First-principles data

We ran r²SCAN on CdAl₂S₂O₂ [Imma] and found that its mean atomic volume is 14.3 Å3/atom.

We ran GGA-PBEsol on a (112̄0)-oriented ordered In₀.₅Ga₀.₅Sb surface [P3m1] (8.9 Å thick layer) and found that its surface energy γ is 0.39 J m⁻².

When ordered In₀.₇₅Ga₀.₂₅P [P4̄3m] is calculated with GGA-PBE, the mh* (harmonic average over directions) is 0.124 m0.

We ran r²SCAN on ordered Cd₀.₇₅Zn₀.₂₅S [Cm] and found that its electron band mass is 0.17 m0.

When a V_Si⁰ center (site 1 of 2) in YSi₂TaO₈ [I4̄] (24 atoms/cell) is calculated with r²SCAN+rVV10, the total spin moment per cell is 4 μ_B and the largest on-site spin moment is 0.671 μ_B.

When AuInTe₂ [P3m1] is calculated with GGA-PBE, the formation energy per atom is -0.20 eV atom⁻¹.

Experiment gives Ti (P63/mmc) a work function of 4.17 eV (photoelectric). We ran rev-vdW-DF2 on a (110)-oriented Ti surface [Fm3̄m] (7.2 Å thick layer) and found that its workfunction is 3.38 eV.

When ScTaGe₄ [F222] is calculated with WC (remark: doubtful: it includes the strain energy of another functional's geometry), the formation energy per atom is -0.40 eV atom⁻¹.

When a Cl_P center in LiFeP [P4/nmm] (site fraction 1/8) is calculated with GGA-PBEsol, the substitution energy E_sub is 1.51 eV.

When the (010) surface of MgIn2 [C2/m] (8.7 Å film) is calculated with GGA-PBEsol, the electronic DOS in a window of about ±0.2 eV centered on the Fermi energy is 0.517 states/eV per atom.

When Cu substituting for Ni in CoNiC2O6 [R-3] (1 in 4) is calculated with GGA-PBE, the cell parameter a is 4.666 angstrom, the length of lattice vector c is 14.99 angstrom, the ⟨d⟩ from the doped site to its 6 NNs is 2.159 angstrom and the relative change in volume per atom is 0.476 %.

We ran GGA-PBEsol on the (010) surface of Ni2GeSi [Pmc21] (16.9 Å film) and found that its surface energy γ is 2.22 J m⁻².